Calculated properties

At the HSE06 on r2SCAN geometries level, an O atom (bonded to 2 In, 1 Ga and 1 Zn; 2.77 Å from the defect) at an O vacancy (charge 0; the missing O was bonded to 2 In and 1 Zn; nearest metals Zn at 1.7 Å, In at 1.8 Å, In at 2.3 Å, Ga at 3.2 Å and Ga at 3.2 Å) in non-crystalline InGaZnO$_{4}$ formed by cooling at 270 kelvin per picosecond (remark: such values missed their lab check; a learned potential made the glass) shows a ¹⁷O QCC (C_Q) of -3.00 MHz.